DFT results

| Compound | Symmetry | System | Functional | Computed bandgap energy [eV] |
|---|---|---|---|---|
| Y$_{3}$ScAg$_{2}$ | P4/mmm, tetragonal | (101) facet, 17.0 Å thick layer | r²SCAN | 0.00 |